formula, space group, functional, result, expt.
A15 AuZr3, -, r²SCAN, ρ 9.35 g/cm3; energy relative to the most stable decomposition products -37 meV atom⁻¹; cohesive energy 5.50 eV/atom; electronic density of states at the Fermi level N(EF) 0.92 per eV per atom, -
Ca4CdSe5, R3m, r2SCAN+rVV10, ρ 3.31 g/cm3; energy relative to the most stable decomposition products 297 meV atom⁻¹; cohesive energy 4.09 eV/atom, -
In3Se2S2, C2/m, r2SCAN+rVV10, ρ 5.72 g/cm3; energy relative to the most stable decomposition products 32 meV atom⁻¹; cohesive energy 3.47 eV/atom; electronic density of states at the Fermi level N(EF) 0.17 per eV per atom, -
VAsO4, Pbcn, r²SCAN, ρ 4.10 g/cm3; energy relative to the most stable decomposition products 143 meV atom⁻¹; cohesive energy 4.98 eV/atom, -
CoTa4C2, Cmcm, r²SCAN, ρ 14.49 g/cm3; energy relative to the most stable decomposition products 45 meV atom⁻¹; cohesive energy 7.95 eV/atom; electronic density of states at the Fermi level N(EF) 0.52 per eV per atom, -
ordered Cd0.2Zn0.8S, P6_3mc, r²SCAN, ρ 4.29 g/cm3; energy relative to the most stable decomposition products 23 meV atom⁻¹; cohesive energy 3.08 eV/atom, -
Nd2TeS2, Pnma, r2SCAN+rVV10, ρ 6.06 g/cm3; energy relative to the most stable decomposition products 29 meV atom⁻¹, -
Cu2CeLiP2, P-3m1, r²SCAN, ρ 5.89 g/cm3; energy relative to the most stable decomposition products -30 meV atom⁻¹; cohesive energy 4.25 eV/atom; electronic density of states at the Fermi level N(EF) 0.26 per eV per atom, -
Ga2Cu2La, P4/nmm, r2SCAN+rVV10, ρ 7.45 g/cm3; energy relative to the most stable decomposition products 15 meV atom⁻¹; cohesive energy 4.19 eV/atom; electronic density of states at the Fermi level N(EF) 0.58 per eV per atom, -
AlZn2O2N, Cmc2_1, r2SCAN+rVV10, ρ 5.04 g/cm3; energy relative to the most stable decomposition products 21 meV atom⁻¹; cohesive energy 4.66 eV/atom, -
ordered Mg0.75Zn0.25Se, P-43m, r2SCAN+rVV10, ρ 3.75 g/cm3; energy relative to the most stable decomposition products 31 meV atom⁻¹; cohesive energy 3.52 eV/atom, -
CaCu3Se3, R-3, r²SCAN, ρ 5.48 g/cm3; energy relative to the most stable decomposition products 47 meV atom⁻¹; cohesive energy 3.80 eV/atom; electronic density of states at the Fermi level N(EF) 0.58 per eV per atom, -
Cu2ZnSnTe2Se2, C2, r2SCAN+rVV10, ρ 5.91 g/cm3; energy relative to the most stable decomposition products 43 meV atom⁻¹; cohesive energy 3.31 eV/atom, -
MnZn7Mg24Te32, P-43m, r2SCAN+rVV10, ρ 4.18 g/cm3; energy relative to the most stable decomposition products 15 meV atom⁻¹; cohesive energy 3.06 eV/atom, -
tetraboron carbide, Cm, r²SCAN, ρ 2.54 g/cm3; energy relative to the most stable decomposition products -42 meV atom⁻¹; cohesive energy 6.60 eV/atom, "B4C (R-3m): density = 2.5 g/cm³ (bulk ceramic), cohesive energy = 3020 kJ/mol"
CsSmCdTe3, Cmcm, r2SCAN+rVV10, ρ 5.69 g/cm3; energy relative to the most stable decomposition products -23 meV atom⁻¹, "density = 5.689 g/cm³ (orthorhombic, X-ray density)"